First-principles data

crystal	system	method	remark	¹⁷O C_Q [MHz]
amorphous In-Ga-Zn-O (In:Ga:Zn = 3:1:2)	O atom (bonded to 2 In and 1 Zn; 2.48 Å from the defect) at interstitial H (charge -1; as a hydroxyl; nearest metals Ga at 2.4 Å, In at 2.6 Å, Zn at 2.7 Å, In at 2.7 Å and In at 2.9 Å)	LAK on r2SCAN geometries	such values missed their lab check; a learned potential made the glass; metals trap two of the electrons, and in HSE06 such forms are almost never as stable as charge +1; includes a lasting rearrangement of the glass	5.09